Simulation summary

compound  system  theory  remark  result
a-SiO2 with an OH site density of 4.1 sites/nm²  reaction O-H* + MoO2Cl2 → O-MoO2Cl* + HCl at a full inhibitor layer of methanesulfonic acid (bound by MeSO3H + OH* → CH3SO3* + H2O; 3.4 per nm²), less one molecule per cell,, 1.45 nm² cell, gas at 10 Pa  transition-state theory on rev-vdW-DF2//r2SCAN+rVV10  not checked against measurements; one patch of a glass that a learned potential made; the slab has a lower form; with estimated vibrations  Arrhenius activation energy of the surface reaction starting from the adsorbed state at 400 °C 0.97 eV; log k (base 10, k in s⁻¹) for the surface reaction from the adsorbed state at 400 °C 4.3; lg(k_rev/s⁻¹), T = 400 °C 12.8; log10 of the reaction probability at 400 °C -8.7
clean W(110) surface  reaction [C2H3O2]* + MoO2Cl2 → Cl* + [C2H3O2]MoO2Cl* at a full inhibitor layer of acetic acid (bound by AcOH → C2H3O2* + ½ H2; 7.4 per nm²), less one molecule per cell,, 1.48 nm² cell, gas at 10 Pa  transition-state theory on rev-vdW-DF2//r2SCAN+rVV10  not checked against measurements; from a constrained structure, not a true saddle; with estimated vibrations  Arrhenius activation energy of the surface reaction starting from the adsorbed state at 400 °C 1.26 eV; log k (base 10, k in s⁻¹) for the surface reaction from the adsorbed state at 400 °C 3.8; lg(k_rev/s⁻¹), T = 400 °C 10.5; log10 of the site-normalised forward rate (s⁻¹) at 400 °C, reverse step neglected -3.9